DFT results

interstitial hydrogen near the interface between amorphous SiO2 and amorphous InGaZnO4 in model 2, site in a-SiO2 at 1.5 Å from interface no. 1, coordinated by 1 O in the +1 state and by 1 O in the -1 state
functional: r2SCAN meta-GGA
remark: one site in one model; includes a wider rearrangement of the stack; the H stays a proton, with its electrons on the stack's own atoms; its depth differs with its charge; the same calculation in HSE06 missed its lab check
defect effective U parameter centered on charge state 0: -1.30 eV

N_O in amorphous In-Ga-Zn-O (In:Ga:Zn = 2:2:1), O site, first coordination shell in the undefected structure: 3 In at 2.04, 2.06, 2.07 Å
functional: HSE06 (relaxed in HSE06)
remark: a learned potential made the glass; not checked against measurements, and a related check on crystals missed; one site in one model
effective electron correlation energy (U): -0.10 eV

N_O in amorphous In-Ga-Zn-O (In:Ga:Zn = 2:1:3), on a threefold-coordinated O site with Zn (1.88, 1.92 Å) and In (2.04 Å) neighbors in the pristine host
functional: HSE06 (relaxed in HSE06)
remark: a learned potential made the glass; not checked against measurements, and a related check on crystals missed; one site in one model; includes a lasting rearrangement of the glass
effective electron correlation energy (U): -0.30 eV

molecular O2 interstitial defect in amorphous InGaO (In/Ga = 2/1), at a site beside a void where it rests at charge 0 as a triplet O2 molecule, with O bonded to In at 2.40 Å, and O bonded to In at 2.63 Å
functional: r2SCAN meta-GGA
remark: a learned potential made the glass; not checked against measurements, and a related check on crystals missed; one site in one model
effective electron correlation energy (U): 0.77 eV

interstitial C near the SiO2/4H-SiC interfaces on both polar faces, 0.7 Å into the 4H-SiC from interface 2, the C face, (000-1), of 4H-SiC against SiO2, bonded to 1 C + 3 Si at charge +2, bonded to 1 C + 1 H + 2 Si at charge -2
functional: HISS
remark: one site in one model; the defect moves or rebonds away from this site; its depth differs with its charge; the same calculation in HSE06 missed its lab check
defect effective U parameter centered on charge state 0: 1.24 eV
defect effective U parameter centered on charge state -1: 1.42 eV

N_O in amorphous In-Ga-Zn-O (In:Ga:Zn = 1:1:2), oxygen position formerly bound to one gallium (1.83 Å) and three zinc atoms (1.95, 1.97, 2.05 Å)
functional: HSE06 (relaxed in HSE06)
remark: a learned potential made the glass; not checked against measurements, and a related check on crystals missed; one site in one model
effective electron correlation energy (U): 0.28 eV

O_i near the a-Al2O3/a-InGaZnO4 interface, 0.8 Å into the amorphous InGaZnO4 from interface 1, bonded to 1 O at charge +2, bonded to 1 Al + 1 Ga + 1 Zn at charge -2
functional: HSE06 hybrid DFT
remark: one site in one model; includes a wider rearrangement of the stack; the defect moves or rebonds away from this site; not converged with the cell's size; this method missed its lab check
defect effective U parameter centered on charge state 0: 0.40 eV
defect effective U parameter centered on charge state -1: -1.30 eV

Si vacancy near the pseudomorphic Si0.75Ge0.25/Si(001) interface, 3.4 Å into the Si from interface 1, Si coordination 4
functional: TASK
remark: one site in one model; a nearby site is lower; a lower state of another sort isn't counted; the same calculation in HSE06 missed its lab check
defect effective U parameter centered on charge state +1: 0.07 eV
defect effective U parameter centered on charge state 0: 0.61 eV
defect effective U parameter centered on charge state -1: 0.06 eV